DFT results

According to r2SCAN+D3(BJ)-ATM, VLu2AsO8 (I-4m2) has a reciprocal of the direction-averaged inverse hole effective mass of 5.837 m_0 and a highest phonon frequency at q = 0 for the cell used in the calculation of 924.2 1/cm.

At the r2SCAN+SOC level, Ag2RbFrTe2 (P-3m1) shows a reciprocal of the direction-averaged inverse hole effective mass of 0.144 m_0.

According to DFT (PBEsol), CuAg2PS4 (I-4) has a reciprocal of the direction-averaged inverse hole effective mass of 0.808 m_0, a GH of 16.02 GPa, a VRH Young's modulus of 44.89 GPa, an elastic stiffness constant C11 of 97.82 GPa and an elastic stiffness constant C12 of 71.10 GPa.

At the TASK level, BAl4As5 (I-4) shows a reciprocal of the direction-averaged inverse hole effective mass of 0.272 m_0.